Computed values

transition-state theory on RPBE//r²SCAN+rVV10 predicts that the reaction Ge2H6(g) → GeH3* + GeH3* (dissociative adsorption; the two halves go to facing atoms of two dimer rows) at whichever two nearby dimer atoms give the lowest path (bare Si and bare Si) on clean Si(001)-2×1, calculated in a cell of four dimers (1.18 nm² supercell) (remark: r2SCAN+rVV10 missed its lab check on barriers; a spin crossing wasn't calculated; a state with two lone dangling bonds may have a lower, spin-polarized form) has a lg(r/s⁻¹) per free surface site, gas → TS, 1 Torr, 400 °C of -4.7, a lg(r/s⁻¹) per free surface site, gas → TS, 1 Torr, 600 °C of -3.2, a lg(r/s⁻¹) per free surface site, gas → TS, 1 Torr, 800 °C of -2.2 and a lg(r/s⁻¹) per free surface site, gas → TS, 1 Torr, 1000 °C of -1.5.
transition-state theory on rev-vdW-DF2//r²SCAN+rVV10 gives the etch step (*N)2(*NH)Si(NH2) + HF(g) → (*N)2(*NH)SiF + NH3(g) (HF replacing NH2) on β-Si3N4(0001) with 6.0 NH2 and 6.0 NH per nm² (1.50 nm² cell) (remark: r2SCAN+rVV10 missed its lab check on barriers) a log10 of the pseudo-first-order rate constant in s⁻¹ per free site, from the gas at 1 Torr and 250 °C of -1.8, a log10 of the pseudo-first-order rate constant in s⁻¹ per free site, from the gas at 1 Torr and 600 °C of -0.1, a base-10 logarithm of the forward rate constant in s⁻¹ at 25 °C, with the adsorbed state as the initial state of -6.7, a base-10 logarithm of the forward rate constant in s⁻¹ at 250 °C, with the adsorbed state as the initial state of 1.6 and a base-10 logarithm of the forward rate constant in s⁻¹ at 600 °C, with the adsorbed state as the initial state of 5.9.
transition-state theory on ωB97M-V//r²SCAN+rVV10 with a CCSD(T) cluster correction predicts that the reaction O-SiMe3* + AlCl3 → O-AlCl2* + SiMe3Cl (inhibitor's displacement; following O-H* + SiMe3(NMe2) → O-SiMe3* + HNMe2; the grafted Si is bonded to one O of the surface) on α-cristobalite SiO2(101) with 4.9 single Si-OH groups per nm² (1.63 nm² supercell) (remark: not checked against measurements; a higher saddle may lie on the way; other bonds change too) has a lg(r/s⁻¹) per free surface site, gas → TS, 1 Torr, 400 °C of 1.0, a base-10 logarithm of the rate constant (s⁻¹) at 100 °C, with the adsorbed state as the initial state of -7.1, a base-10 logarithm of the rate constant (s⁻¹) at 200 °C, with the adsorbed state as the initial state of -3.0, a base-10 logarithm of the rate constant (s⁻¹) at 300 °C, with the adsorbed state as the initial state of -0.4 and a base-10 logarithm of the rate constant (s⁻¹) at 400 °C, with the adsorbed state as the initial state of 1.5.
transition-state theory on r²SCAN+rVV10 predicts that the reaction GeH4(g) + H* → GeH3* + H2(g) (exchange with a surface group; the molecule's Ge atom gives one of its own H atoms to the leaving group, and takes the surface's) at a surface Ge atom next to Ge on H/Si(001)-(2×1) (2.36 nm² supercell) (remark: not checked against measurements; a lower path may exist) has a lg(r/s⁻¹) per free surface site, gas → TS, 1 Torr, 400 °C of -9.3, a lg(r/s⁻¹) per free surface site, gas → TS, 1 Torr, 600 °C of -5.9, a lg(r/s⁻¹) per free surface site, gas → TS, 1 Torr, 800 °C of -3.8 and a lg(r/s⁻¹) per free surface site, gas → TS, 1 Torr, 1000 °C of -2.2.